At the MACE-MPA-0 (machine-learned potential) level, GaInN$_2$ [P3m1] (+4.5% equibiaxial strain in (0001)) shows a strain energy per atom of 38.51 meV/atom and a mean in-plane stress σ$_∥$ (positive = tensile) of 9.260 GPa.
At the rev-vdW-DF2 level, PtSe$_6$SnV [P3m1] (+1% equibiaxial strain in (0001)) shows an out-of-plane strain ε$_⊥$ for the (0001) orientation of -1.300 %.
According to PBEsol, Ag$_5$Au$_3$ [Pm] has a mean density of states in a window of roughly ±0.2 eV centred on E$_F$ of 0.279 states/eV per atom.
According to PET-OMAD-S (machine-learned potential), PtSSe$_3$Sn [P3m1] (remark: doubtful: it includes the strain energy of another functional's geometry) has an E$_f$ of -0.40 eV/atom.